* Se<sub>8</sub>Sn<sub>3</sub>Zr in R-3m: MS-B86bl (remark: doubtful: the gap is so narrow that the bands may be crossed or inverted) calculated energy gap 0.11 eV
* Pb3Zn2SeSTe3 in Cm: WC (remark: doubtful: it includes the strain energy of another functional's geometry) heat of formation -0.32 eV atom⁻¹